DFT results

Task: estimate the DD-RSH-CAM result for a molybdenum-for-aluminum substitution in Al$_{3}$YN$_{4}$ (Cm, monoclinic) (ordered compound, not a random alloy, Wyckoff site 2a, 4 × N at d$_{avg}$ = 1.95 Å) (remark: this charge state isn't settled).
Answer: closest molybdenum–nitrogen distance, charge state 0 1.92 Å, Mo displacement from the ideal lattice site, charge state 0 0.20 Å, closest molybdenum–nitrogen distance, charge state -1 2.00 Å and Mo displacement from the ideal lattice site, charge state -1 0.26 Å

Task: estimate the r2SCAN+rVV10 result for an unsupported (101) nanosheet comprising 8 cationic layers of orthorhombic Pca21-HfO$_{2}$ (polar axis c, with 1 × (O²⁻ added on the positive face and O²⁻ taken off on the negative face) per 36 Å² cell) (remark: not checked against measurements).
Answer: Δd_7,8/d$_{bulk}$ (cation layers counted from the positive-polarization face) -6.4 %

Q: What does DFT (PBEsol) give for P21/c-phase ZrO$_{2}$ with 6.25% of cation sites Al, 6.25% of cation sites Ga and 3.12% of O sites vacant to compensate charge (fully relaxed, single Zr$_{28}$Al$_{2}$Ga$_{2}$O$_{62}$ SQS) (remark: not checked against measurements; the polar phase is strongly distorted)?
A: The energy difference from the polar Pca2_1 phase, E − E(Pca2_1) is -45.3 meV per formula unit.

Task: estimate the r2SCAN+rVV10 result for W(NtBu)2(NMe2)2 adsorbed on α-cristobalite SiO2(101) with 2.4 OSiMe3 and 2.4 OH per nm² (coverage 0.61 per nm², intact) (remark: one of several forms of this termination).
Answer: minimum nonbonded W(ads)···H(surf) distance 3.44 Å and largest Δd(C-H) on adsorption 0.011 Å

Task: estimate the PBE0-D4//rev-vdW-DF2 result for solid Ti(C5H4SiMe3)(C7H7) (C5H4SiMe3 has SMILES C[Si](C)(C)c1cc[cH-]c1, C7H7 has SMILES C1=CC=C[CH-]C=C1) (molecular solid, space group: P21/c, formula units per primitive cell: 4, packing: hypothetical, from the Zr analog) (remark: the same calculation in rev-vdW-DF2 missed its lab check on differences between like compounds).
Answer: static sublimation energy without vibrational contributions 96.5 kJ/mol, enthalpy change on sublimation at 298 K 91.0 kJ/mol and D4 vdW part of the vibrationless sublimation energy 106.0 kJ/mol

Task: estimate the DFT (PBEsol) result for Mn impurity at the hcp Ru (11$\bar{2}$2)[1$\bar{1}$00] symmetric tilt GB (substitutional (Ru replaced), solute loading 1.06 atoms per nm²).
Answer: Mn solute magnetic moment 2.39 μB

Task: estimate the scalar-relativistic CCSD(T) result for an isolated system of one neutral iron atom and one neutral antimony atom (lowest-lying state found, central collision (b = 0), energy in the centre-of-mass frame) (remark: not checked against measurements; less sure, as one determinant describes the pair poorly).
Answer: distance of closest approach r$_{0}$ at E = 30 eV 1.390 Å and distance of closest approach r$_{0}$ at E = 100 eV 1.111 Å

Task: estimate the scalar-relativistic r2SCAN result for an isolated system of one neutral nickel atom and one neutral mercury atom (lowest electronic state found, unrestricted calculation).
Answer: net unpaired electron count at an internuclear distance of 0.8 Å 0.00, net unpaired electron count at an internuclear distance of 0.9 Å 2, net unpaired electron count at an internuclear distance of 1 Å 2, net unpaired electron count at an internuclear distance of 1.1 Å 2, net unpaired electron count at an internuclear distance of 1.2 Å 0.00 and net unpaired electron count at an internuclear distance of 1.3 Å 0.00

Q: What does DD-PBE0 give for the O-site F dopant in a-InGaZnO$_{4}$ (3 K/ps quench) (O site, original bond lengths Ga–O 1.85 Å, Zn–O 1.96 Å, In–O 2.16 and 2.38 Å, E$_{F}$ at the CBM, referenced to ½F$_{2}$ and ½O$_{2}$) (remark: a learned potential made the glass; not checked against measurements; one site in one model)?
A: The formation energy at charge +1 is 0.35 eV.

Task: estimate the r2SCAN+rVV10 result for P42/nmc-phase HfO$_{2}$ with 12.5% Gd and 6.25% Ti cation substitution, compensated by vacancies on 3.12% of the O sites (fully relaxed, single Hf$_{26}$Gd$_{4}$Ti$_{2}$O$_{62}$ SQS) (remark: the tetragonal cell is distorted, and is tetragonal only on average; nearer to cubic than to tetragonal).
Answer: average Born effective charge of Gd 4.05 e, average Born effective charge of Hf 5.20 e, average Born effective charge of Ti 4.91 e and average Born effective charge of O -2.60 e

Task: estimate the harmonic transition-state theory on rev-vdW-DF2 result for Al(C$_{2}$H$_{5}$)$_{2}$F* → Al(C$_{2}$H$_{5}$)$_{2}$* + F* on the Al-terminated Al$_{3}$Ti(110) surface (remark: this method missed its lab check on barriers).
Answer: log10 k$_{fwd}$ (s⁻¹) at 200 °C 7.4, log10 k$_{fwd}$ (s⁻¹) at 300 °C 8.4, log10 k$_{fwd}$ (s⁻¹) at 400 °C 9.0, log10 of the reverse reaction rate per site in s⁻¹ at unit coverages and 300 °C 10.3 and log10 of the probability of reaction per surface impingement from the gas at 300 °C 0.0

Q: What does optB88-vdW//rev-vdW-DF2 give for SiH$_{3}$ adlayer on Si-terminated MnP-type RhSi(011) (b < a < c) (surface cell area 1.58 nm²) (remark: not checked against measurements)?
A: The average formation energy per adsorbed species at 2.5 per square nanometre, relative to SiH$_{4}$ and H$_{2}$ in the gas phase is -1.02 eV, the average formation energy per adsorbed species at 3.8 per square nanometre, relative to SiH$_{4}$ and H$_{2}$ in the gas phase is -0.94 eV, the average formation energy per adsorbed species at 5.1 per square nanometre, relative to SiH$_{4}$ and H$_{2}$ in the gas phase is -0.86 eV, the average formation energy per adsorbed species at 6.3 per square nanometre, relative to SiH$_{4}$ and H$_{2}$ in the gas phase is -0.76 eV, the average formation energy per adsorbed species at 7.6 per square nanometre, relative to SiH$_{4}$ and H$_{2}$ in the gas phase is -0.66 eV and the average formation energy per adsorbed species at 10.1 per square nanometre, relative to SiH$_{4}$ and H$_{2}$ in the gas phase is -0.37 eV.

Q: What does RPBE//r2SCAN+rVV10 give for the etch step *AlCl2 + HCl(g) → *AlCl2-Cl + H (on 1 O) (HCl splitting its H-Cl bond; once the site has reacted with 2 HCl) on adsorbate-free α-Al$_{2}$O$_{3}$(0001) (1.37 nm² surface cell) (remark: not checked against measurements; other bonds change too)?
A: The reaction energy referenced to the separated reactants is -2.37 eV.

Task: estimate the ωB97X-D3(BJ) result for gaseous SiCl3(OtBu) (name: (tert-butoxy)trichlorosilane).
Answer: max. bond angle Cl-Si-O 113 deg

Task: estimate the rev-vdW-DF2 result for SiH$_{3}$ on Si-terminated tetragonal MoSi$_{2}$(112) in the presence of preadsorbed fluorine (14.5 × 10¹⁴ atoms/cm²) (surface cell area 1.24 nm²) (remark: the surface itself rearranges; the layer rearranges into a higher form than its reference, and a lower one may exist; an adsorbed state may be short-lived; the layer has a lower arrangement that the search missed; may include a further rebuilding of the surface).
Answer: nearest-neighbor distance from adsorbate Si to surface Si 2.39 Å and d(Si–H) in the adsorbate 1.49 Å

Q: What does DFT (r2SCAN) give for oxygen-doped InP (F-43m) with a dopant concentration of 7.3×10²⁰ atoms/cm³ (3.7% of the phosphorus replaced) (neutral dopants in a periodic supercell, lattice constants fixed at the undoped r2SCAN+rVV10 values, without SOC) (remark: not checked against measurements; its carriers are neither clearly free nor bound)?
A: The calculated centre of gravity of the impurity band in the band gap above the top of the valence band is 0.98 eV, the calculated bottom of the impurity band in the band gap, measured from the valence band maximum is 0.09 eV, the calculated top of the impurity band in the band gap, measured from the valence band maximum is 1.32 eV, the degree of filling of the impurity band in the forbidden gap is 50 %, the projection of the in-gap impurity band onto the O atom is 7 % and the weight of the in-gap impurity band on the neighbors of O is 41 %.

Q: What does scalar-relativistic r2SCAN give for an isolated system of one neutral oxygen atom and one neutral cesium atom (interaction energy as a fraction of the bare internuclear repulsion, lowest state identified) (remark: not checked against measurements)?
A: The ratio of the interatomic potential to the unscreened nuclear Coulomb repulsion at 1.1 Å is 0.00718, the ratio of the interatomic potential to the unscreened nuclear Coulomb repulsion at 1.2 Å is 0.00446, the ratio of the interatomic potential to the unscreened nuclear Coulomb repulsion at 1.3 Å is 0.00263, the ratio of the interatomic potential to the unscreened nuclear Coulomb repulsion at 1.4 Å is 0.00142, the ratio of the interatomic potential to the unscreened nuclear Coulomb repulsion at 1.5 Å is 0.000615 and the ratio of the interatomic potential to the unscreened nuclear Coulomb repulsion at 1.6 Å is 7.16e-05.

Task: estimate the PBEsol on r2SCAN geometries result for an additional rhodium atom in the amorphous W$_{36}$Si$_{14}$N$_{50}$ matrix (atom relaxed after insertion at the largest voids, unweighted mean over sites) (remark: the same calculation in r2SCAN missed its lab check; a learned potential made the glass; the glass settled further at some sites; single hops understate the barrier to diffusion).
Answer: lowest hopping barrier (single jump) 1.02 eV and saddle-point energy of the lowest-barrier hop relative to bulk Rh 1.35 eV

Q: What does DFT (r2SCAN) give for O$_{\mathrm{i}}$ migration in tungsten carbide (WC) (P$\bar{6}$m2, hexagonal) (rate-limiting transition state for 3D diffusion, O with 1 C and 1 W neighbors)?
A: The vibrational quantum of O for the lower of two modes orthogonal to the reaction coordinate (rigid host) is 72 meV and the vibrational quantum of O for the higher of two modes orthogonal to the reaction coordinate (rigid host) is 109 meV.

Task: estimate the r2SCAN+rVV10 result for the reaction SiH2(g) + H* → SiH3* (insertion in a surface bond) at a surface C atom on H-covered 4H-SiC(000-1) (0.98 nm² cell) (remark: a structure isn't fully relaxed).
Answer: ΔZPE of the transition state relative to the separated reactants 0.01 eV, ZPE shift of the initial-state adsorption energy (before reaction) 0.03 eV and zero-point vibrational contribution to the energy of reaction, with the separated reactants as the zero of energy and the product as the final state 0.11 eV

Q: What does ωB97M-V//ωB97X-D3(BJ) give for gaseous CrO2(OH)⁻ (triplet, anion of: hydroxodioxochromium) (remark: the singlet is spin-contaminated, so the true gap may differ much)?
A: The electronic energy difference (singlet minus triplet) is 0.22 eV.

Task: estimate the r2SCAN+rVV10 result for ZrO$_{2}$, polar orthorhombic phase (Pca21) ((101) film, -1% biaxial strain, single domain, axis 1 = long axis, axis 3 ∥ P (fluorite reference)).
Answer: clamped-ion contribution to the piezoelectric constant e33 0.66 C m⁻², ionic contribution to the piezoelectric coefficient e33 -2.48 C m⁻² and C33 at fixed internal atomic coordinates 428 GPa

Q: What does DFT (r2SCAN) give for the Σ51 (1 1 10)[1-10] symmetric tilt grain boundary in bcc Ta (remark: not checked against measurements)?
A: The separation energy per unit area with respect to the crystal's relaxed free surfaces is 4.54 J/m2 and the single-crystal cleavage work parallel to the boundary planes is 5.64 J/m2.

Q: What does CCSD(T)//PBE0-D3(BJ) give for the gas-phase reaction SiCp(NMe2)3 → SiCp(NMe2)2 + NMe2 (remark: not checked against measurements)?
A: The BDE_298 is 406.1 kJ/mol.